Computed values

BiCo2GaO5 in Pbca by r²SCAN+U+rVV10 -> calculated density 6.81 g cm⁻³, energy relative to the most stable decomposition products 57 meV/atom
Co1 Ni1 S4 Sn1 in P1 by r²SCAN+rVV10 -> calculated density 4.96 g cm⁻³, energy relative to the most stable decomposition products 151 meV/atom, E$_{coh}$ 4.06 eV per atom
Bi2 In1 Pd8 in Immm by DFT-r2SCAN -> calculated density 11.80 g cm⁻³, energy relative to the most stable decomposition products 25 meV/atom, E$_{coh}$ 3.94 eV per atom, electronic density of states at the Fermi level N(E$_F$) 0.33 per eV per atom
Al1 Fe2 Mn1 in Amm2 by DFT-r2SCAN -> calculated density 6.37 g cm⁻³, energy relative to the most stable decomposition products 36 meV/atom, E$_{coh}$ 4.19 eV per atom, electronic density of states at the Fermi level N(E$_F$) 0.44 per eV per atom
beta-nickel pyrophosphate by r²SCAN+U -> calculated density 4.18 g cm⁻³, energy relative to the most stable decomposition products 10 meV/atom; vs lab value: density = 4.1698 g/cm³ (β, single crystal, 853 K, X-ray density, high-temperature Weissenberg X-ray)
W2RuSi3 in P1 by DFT-r2SCAN -> calculated density 11.01 g cm⁻³, energy relative to the most stable decomposition products 80 meV/atom, E$_{coh}$ 6.34 eV per atom, electronic density of states at the Fermi level N(E$_F$) 0.26 per eV per atom
W4Zn3 in P21/m by DFT-r2SCAN -> calculated density 14.58 g cm⁻³, energy relative to the most stable decomposition products 18 meV/atom, E$_{coh}$ 5.17 eV per atom, electronic density of states at the Fermi level N(E$_F$) 0.32 per eV per atom
ordered W$_{0.5}$Mo$_{0.5}$N$_2$ in Pc, nonmagnetic calculation by DFT-r2SCAN -> calculated density 9.92 g cm⁻³, E$_{coh}$ 5.61 eV per atom, electronic density of states at the Fermi level N(E$_F$) 0.298 per eV per atom
CF4 in I-43m by optB86b-vdW -> calculated density 2.03 g cm⁻³, energy relative to the most stable decomposition products 10 meV/atom
Sr2GaCrPO3 in P4/nmm by DFT-r2SCAN -> calculated density 5.17 g cm⁻³, energy relative to the most stable decomposition products 76 meV/atom, E$_{coh}$ 4.84 eV per atom, electronic density of states at the Fermi level N(E$_F$) 0.19 per eV per atom
cubic arsenic trioxide by DFT-r2SCAN -> calculated density 3.72 g cm⁻³, energy relative to the most stable decomposition products -114 meV/atom, E$_{coh}$ 4.11 eV per atom; vs lab value: density = 3.87 g/cm³ (arsenolite, 298 K, X-ray density), cohesive energy = 4.1007 eV per atom (arsenolite, 0 K)
W3Sn2 in Cmcm, no spin by DFT-r2SCAN -> calculated density 12.73 g cm⁻³, E$_{coh}$ 5.98 eV per atom, electronic density of states at the Fermi level N(E$_F$) 0.424 per eV per atom